DFT results

LDA gives tetragonal K3Fe2Cl7 (I4/mmm, No. 139) (remark: doubtful) an average DOS within approximately ±0.4 eV of the Fermi level of 0.605 states/eV per atom and a spin polarization P close to the Fermi level of -92.85 %. PBE predicts that monoclinic VWO4 (Pc, No. 7) has an average DOS within approximately ±0.4 eV of the Fermi level of 0.363 states/eV per atom and a spin polarization P close to the Fermi level of -1.39 %.